## unsupported (001) nanosheet comprising 6 cationic layers of m-Hf0.5Zr0.5O2 (P21/c), Hf and Zr in alternate planes, 2×1 cell, bare, doped with 1 Ge for Hf per 53 Å² cell, dopants in the middle layers
LDA on r2SCAN+rVV10 geometries results
remark: not checked against measurements
energy to incorporate germanium from rutile-structured GeO2 while expelling monoclinic HfO2: 0.702 eV per Ge

## T-phase (P42/nmc) ZrO2 (101) film with 6 layers of metal ions and vacuum on both sides, indexed on a 3.6 × 3.6 × 5.2 Å cell, with 2 H2O taken up on each face, doped with 1 Ge for Zr per 45 Å² cell, dopants in the second cation layer
r2SCAN+rVV10 results
remark: not checked against measurements
energy to incorporate germanium from rutile-structured GeO2 while expelling monoclinic ZrO2: 0.104 eV per Ge